compound & symmetry & system & method & remark & result \\
\hline
LiRuBi₂O₆ & R3, no. 146 & neutral bismuth vacancy (V_{Bi}) (site 1 of 2), calculated in a cell of 30 atoms & DFT (PBEsol) & not the ground state; doubtful: the moment doesn't fit the electron count, so bands are partly filled on this k-mesh & near-Fermi-level density of states (DOS, window half-width ≈ 0.4 eV) 0.419 states/eV per atom; spin polarisation of the electronic states near the Fermi level 20.41 %; M_tot per cell 3.612 Bohr magnetons; largest local spin magnetic moment μ_spin 0.777 Bohr magnetons \\
TaMn₄Rh & F4̄3m, no. 216 & vanadium substitutional on manganese, 1 in every 16 substituted & TM & doubtful: the average over energy may be far from the value at the Fermi level itself, and can even change the other way & near-Fermi-level density of states (DOS, window half-width ≈ 0.4 eV) 1.198 states/eV per atom \\
TiHf₆Zr₂ & Amm2, no. 38 & - & BLYP & - & near-Fermi-level density of states (DOS, window half-width ≈ 0.4 eV) 1.084 states/eV per atom \\
Y₃CuAl₃Si₂ & P31m, no. 157 & gallium substitutional on aluminum (Ga_{Al}), 1 in every 9 substituted & HSE12s & - & near-Fermi-level density of states (DOS, window half-width ≈ 0.4 eV) 0.330 states/eV per atom \\
PtCu3Al4 & Im-3m & - & r2SCAN meta-GGA & - & near-Fermi-level density of states (DOS, window half-width ≈ 0.4 eV) 0.203 states/eV per atom \\
TiNbW₂N₄ & Amm2, no. 38 & fluorine substitutional on nitrogen (F_{N}) (next to 2 Nb, 1 Ti and 3 W), 1 in every 12 substituted & HSE06 hybrid DFT & - & near-Fermi-level density of states (DOS, window half-width ≈ 0.4 eV) 0.192 states/eV per atom \\
W₃RhB₃ & Cmcm, no. 63 & - & vdW-DF2 & - & near-Fermi-level density of states (DOS, window half-width ≈ 0.4 eV) 0.414 states/eV per atom \\
PtPd₉Bi₂ & P4/mmm, no. 123 & - & r2SCAN+SOC & - & near-Fermi-level density of states (DOS, window half-width ≈ 0.4 eV) 0.865 states/eV per atom \\
Sr₂RuRhO₆ & R3̄, no. 148 & - & HSE06 hybrid DFT & - & near-Fermi-level density of states (DOS, window half-width ≈ 0.4 eV) 0.002 states/eV per atom; largest local spin magnetic moment μ_spin 1.737 Bohr magnetons \\
Hf₂S & P6₃/mmc, no. 194 & strontium substitutional on hafnium (Sr_{Hf}), 1 in every 16 substituted & HISS & - & near-Fermi-level density of states (DOS, window half-width ≈ 0.4 eV) 0.191 states/eV per atom \\
NiBi2O6 & P42/mnm & - & SOGGA & - & near-Fermi-level density of states (DOS, window half-width ≈ 0.4 eV) 0.376 states/eV per atom; spin polarisation of the electronic states near the Fermi level 21.76 % \\
TiMoSiC3 & P3m1 & neutral Mo-on-Ti antisite (site 1 of 2), 48-atom cell & r2SCAN+SOC & - & near-Fermi-level density of states (DOS, window half-width ≈ 0.4 eV) 0.336 states/eV per atom \\
Mg₁₂PtIn₃ & P4/mmm, no. 123 & neutral indium interstitial (Inᵢ), calculated in a cell of 32 atoms & r2SCAN-L & - & near-Fermi-level density of states (DOS, window half-width ≈ 0.4 eV) 0.395 states/eV per atom \\
NbWMo2Se8 & Cm & neutral H interstitial, 24-atom cell & r2SCAN+rVV10 & - & near-Fermi-level density of states (DOS, window half-width ≈ 0.4 eV) 0.326 states/eV per atom \\
Sr2Au2Bi & P4/mbm & - & optB88-vdW & - & near-Fermi-level density of states (DOS, window half-width ≈ 0.4 eV) 0.523 states/eV per atom \\
MnFe2Pt2Ni5 & P4/mmm & - & WC & - & near-Fermi-level density of states (DOS, window half-width ≈ 0.4 eV) 1.307 states/eV per atom; spin polarisation of the electronic states near the Fermi level -21.53 %; largest local spin magnetic moment μ_spin 2.918 Bohr magnetons \\
Pt₂NiCu₂Al₇ & Cm, no. 8 & gold substitutional on copper (Au_{Cu}) (next to 8 Al), dopant: Au, 25% & rMS-RPBEl & - & near-Fermi-level density of states (DOS, window half-width ≈ 0.4 eV) 0.407 states/eV per atom \\
ZrFe₃B₂ & P6/mmm, no. 191 & chromium substitutional on iron (Cr_{Fe}), 1 in every 18 substituted & r2SCAN meta-GGA & - & near-Fermi-level density of states (DOS, window half-width ≈ 0.4 eV) 0.540 states/eV per atom; spin polarisation of the electronic states near the Fermi level -32.62 %; M_tot per cell 26.49 Bohr magnetons; largest local spin magnetic moment μ_spin 1.889 Bohr magnetons \\
Hf₄Ru₇Ge₆ & Im3̄m, no. 229 & - & SG4 & - & near-Fermi-level density of states (DOS, window half-width ≈ 0.4 eV) 0.572 states/eV per atom \\
HfTiCu2Ge4 & P4mm & neutral Hf vacancy, 32-atom cell & DFT (PBEsol) & - & near-Fermi-level density of states (DOS, window half-width ≈ 0.4 eV) 0.425 states/eV per atom \\
Mg₃Pt₁₂Ge & P4/mmm, no. 123 & neutral germanium-on-platinum antisite defect (Ge_{Pt}) (site 2 of 5), calculated in a cell of 32 atoms & r2SCAN+D3(BJ)-ATM & - & near-Fermi-level density of states (DOS, window half-width ≈ 0.4 eV) 0.604 states/eV per atom \\
ZrTaCo₄ & F4̄3m, no. 216 & titanium substitutional on zirconium (Ti_{Zr}), 1 in every 4 substituted & GAM & - & near-Fermi-level density of states (DOS, window half-width ≈ 0.4 eV) 1.533 states/eV per atom; spin polarisation of the electronic states near the Fermi level -28.81 %; M_tot per cell 16.92 Bohr magnetons; largest local spin magnetic moment μ_spin 1.466 Bohr magnetons \\
Sr₂AgZn₄Ga₃ & C222, no. 21 & lead substitutional on gallium (Pb_{Ga}) (5-fold site), 1 in every 9 substituted & DFT (PBEsol) & - & near-Fermi-level density of states (DOS, window half-width ≈ 0.4 eV) 0.425 states/eV per atom \\
YbCoIn5 & P4/mmm & Pb substituting for In (12-fold site), 1 in 20 & DFT (PBEsol) & doubtful: the average over energy may be far from the value at the Fermi level itself, and can even change the other way & near-Fermi-level density of states (DOS, window half-width ≈ 0.4 eV) 1.303 states/eV per atom \\
Au₈In & C2/m, no. 12 & neutral carbon interstitial (Cᵢ), calculated in a cell of 27 atoms & DFT (PBEsol) & - & near-Fermi-level density of states (DOS, window half-width ≈ 0.4 eV) 0.299 states/eV per atom \\
Mg3Sc3CuGe2 & P31m & Ga substituting for Ge, 1 in 6 & DFT (PBEsol) & - & near-Fermi-level density of states (DOS, window half-width ≈ 0.4 eV) 0.436 states/eV per atom \\
Ag₈PdZnAl₂ & I4mm, no. 107 & well-separated dopants & MS2 & - & near-Fermi-level density of states (DOS, window half-width ≈ 0.4 eV) 0.308 states/eV per atom \\
CoAgCu₃ & I4mm, no. 107 & - & DFT (PBEsol) & - & near-Fermi-level density of states (DOS, window half-width ≈ 0.4 eV) 0.675 states/eV per atom; spin polarisation of the electronic states near the Fermi level -57.42 %; largest local spin magnetic moment μ_spin 1.611 Bohr magnetons \\
PbPdO₂ & Imma, no. 74 & neutral lead vacancy (V_{Pb}), calculated in a cell of 32 atoms & r2SCAN meta-GGA & - & near-Fermi-level density of states (DOS, window half-width ≈ 0.4 eV) 0.339 states/eV per atom \\
AuAg₃ & I4/mmm, no. 139 & neutral silver vacancy (V_{Ag}) (site 1 of 2), calculated in a cell of 32 atoms & r2SCAN meta-GGA & - & near-Fermi-level density of states (DOS, window half-width ≈ 0.4 eV) 0.257 states/eV per atom \\
MgHfRhGa & F4̄3m, no. 216 & neutral hafnium vacancy (V_{Hf}), calculated in a cell of 32 atoms & DFT (PBEsol) & - & near-Fermi-level density of states (DOS, window half-width ≈ 0.4 eV) 0.510 states/eV per atom \\
Nb₁₂Al₃Sn & Pmmm, no. 47 & - & r2SCAN meta-GGA & - & near-Fermi-level density of states (DOS, window half-width ≈ 0.4 eV) 1.111 states/eV per atom \\